Simulation summary

orthorhombic TiGaGe (Cmcm); r2SCAN; mean interband ε2 from 800 to 2500 nm: 23
monoclinic Ba2MgIn3 (Cm); r2SCAN; mean interband ε2 from 800 to 2500 nm: 22
tetragonal Mn2CoNi2PtAl2 (P-4m2); r2SCAN; mean interband ε2 from 800 to 2500 nm: 14
cubic CaPdZn4 (F-43m); r2SCAN; mean interband ε2 from 800 to 2500 nm: 26
orthorhombic YRhGa (Pnma); r2SCAN; mean interband ε2 from 800 to 2500 nm: 31
orthorhombic Sc4PtGeO (Cmcm); r2SCAN; mean interband ε2 from 800 to 2500 nm: 27
tetragonal AgCu2SiSe4 (I-42m); r2SCAN; mean interband ε2 from 800 to 2500 nm: 5.8
tetragonal La5Sb2AsN (P4/mmm); r2SCAN+rVV10; mean interband ε2 from 800 to 2500 nm: 12
tetragonal LaRh2B2C (I4/mmm); r2SCAN; mean interband ε2 from 800 to 2500 nm: 21
rhombohedral Ca2IrGa (R3m); r2SCAN+rVV10; mean interband ε2 from 800 to 2500 nm: 27
tetragonal TiMnCo2 (P4/mmm); r2SCAN; mean interband ε2 from 800 to 2500 nm: 23
monoclinic La6Ir2AsSe3 (C2/m); r2SCAN+rVV10; mean interband ε2 from 800 to 2500 nm: 14
Ca2Mo2Si2C (C2/m); r2SCAN; mean interband ε2 from 800 to 2500 nm: 22
monoclinic SnTaSe2 (C2); r2SCAN; mean interband ε2 from 800 to 2500 nm: 29
tetragonal Sr2ZrIr4Ge3 (P-4m2); r2SCAN; mean interband ε2 from 800 to 2500 nm: 23
tetragonal DyCoGa5 (P4/mmm); r2SCAN; mean interband ε2 from 800 to 2500 nm: 28